Calculated properties

high-temperature clinoenstatite (MgSiO3) in #15 by r²SCAN => shortest Si–O bond length 1.59 angstrom, shortest Mg–O bond length 2.01 angstrom
La2Cu2Ge in C2/m by r²SCAN => elastic constant C46 -1.7 GPa